At the DFT (r2SCAN) level, the (001) surface of TiPt2 (I4/mmm) shows a γ_surf of 1.90 J m⁻².
According to r2SCAN+rVV10, a (001)-oriented surface of Bi2O2Te (I4/mmm) has a γ_surf of 0.65 J m⁻².
At the DFT (PBE) level, a (001)-oriented surface of Lu3In5 (Cmcm) shows a γ_surf of 0.88 J m⁻².
At the DFT (r2SCAN) level, a (0001)-oriented surface of LaAlSi2 (P-3m1) shows a γ_surf of 0.86 J m⁻².
According to DFT (r2SCAN), a (10-1)-oriented surface of Ra2Pd3Tl (Cm) has a γ_surf of 0.42 J m⁻².
At the DFT (r2SCAN) level, a (001)-oriented surface of PdAu (Pmma) shows a γ_surf of 1.21 J m⁻².
According to r2SCAN+rVV10, the (110) surface of marcasite FeTe2 (Pnnm) (no spin) (remark: may be polar) has a γ_surf of 1.22 J m⁻².
At the DFT (PBE) level, a (110)-oriented surface of Cs4LiSiO4 (P-4) shows a γ_surf of 0.04 J m⁻².
According to DFT (r2SCAN), a (112)-oriented surface of ThNi2B2C (I4/mmm) (nonmagnetic calculation) has a γ_surf of 1.54 J m⁻².
At the DFT (r2SCAN) level, a (001)-oriented surface of La3Mg3Ni2Au (Pnma) (nonmagnetic calculation) shows a γ_surf of 0.97 J m⁻².
At the r2SCAN+rVV10 level, a (103)-oriented surface of ThRu2P2 (I4/mmm) shows a γ_surf of 1.49 J m⁻².
According to DFT (r2SCAN), the (100) surface of Pt2CuZn (P4/mmm) has a γ_surf of 1.87 J m⁻².
According to DFT (r2SCAN), a (110)-oriented surface of rutile-type TaO2 has a γ_surf of 1.27 J m⁻².
According to r2SCAN+rVV10, a (100)-oriented surface of LiCu2P2 (I4/mmm) has a γ_surf of 0.98 J m⁻².
At the DFT (r2SCAN) level, a (101)-oriented surface of YPd2Cu2Ag (Imm2) shows a γ_surf of 1.46 J m⁻².
At the r2SCAN+rVV10 level, a (110)-oriented surface of LaRhP (I4_1md) shows a γ_surf of 1.39 J m⁻².
At the r2SCAN+rVV10 level, a (011)-oriented surface of YbAu2 (Imma) shows a γ_surf of 1.13 J m⁻².
At the r2SCAN+rVV10 level, a (0001)-oriented surface of InZrTe2 (R3m) shows a γ_surf of 0.31 J m⁻².
According to DFT (r2SCAN), the (110) surface of ThBi (Pm-3m) has a γ_surf of 0.68 J m⁻².
According to DFT (r2SCAN), a (211)-oriented surface of ZrIr (Pm-3m) (remark: perhaps lowered by a distortion) has a γ_surf of 1.45 J m⁻².
According to r2SCAN+rVV10, a (111)-oriented surface of YPS4 (C2/m) (remark: perhaps lowered by a distortion) has a γ_surf of 0.18 J m⁻².
According to DFT (PBE), a (100)-oriented surface of Rh2B (I4/mcm) (remark: perhaps lowered by a distortion) has a γ_surf of 1.69 J m⁻².
At the DFT (PBE) level, a (10-14)-oriented surface of Nb2CN (R-3m) shows a γ_surf of 1.39 J m⁻².
According to r2SCAN+rVV10, a (101)-oriented surface of Li2CN2 (I4/mmm) has a γ_surf of 0.44 J m⁻².
According to r2SCAN+rVV10, a (111)-oriented surface of HfPd (Pmma) has a γ_surf of 1.84 J m⁻².
At the DFT (r2SCAN) level, a (010)-oriented surface of NbP2 (Cmc2_1) shows a γ_surf of 1.09 J m⁻².
At the DFT (r2SCAN) level, a (010)-oriented surface of K2Zr11NbTe8 (Pmma) (alternative termination) shows a γ_surf of 0.29 J m⁻².
According to r2SCAN+rVV10, a (110)-oriented surface of Ra2PdAg (Fm-3m) has a γ_surf of 0.56 J m⁻².
According to r2SCAN+rVV10, a (110)-oriented surface of CsRb2BN2 (P4_2/mnm) has a γ_surf of 0.48 J m⁻².
At the DFT (PBE) level, the (111) surface of Li2Ba2Ge3 (Cmcm) shows a γ_surf of 0.60 J m⁻².
According to DFT (r2SCAN), a (010)-oriented surface of KIrGe (Cmcm) has a γ_surf of 0.04 J m⁻².
According to DFT (r2SCAN), a (100)-oriented surface of BaPaO3 (Pm-3m) (remark: perhaps lowered by a distortion) has a γ_surf of 0.74 J m⁻².